DFT results

[HSE06+SOC] triclinic Ta2InBiO8 (space group P-1), hole-type charge carriers (remark: The holes are so heavy that they may hop rather than move in bands, which the calculation assumes): peak thermoelectric power factor per relaxation time at room temperature = 9.1 ×10¹⁰ W/(m K² s), peak thermoelectric power factor per relaxation time at 600 K = 10 ×10¹⁰ W/(m K² s), peak thermoelectric power factor per relaxation time at 900 K = 10 ×10¹⁰ W/(m K² s)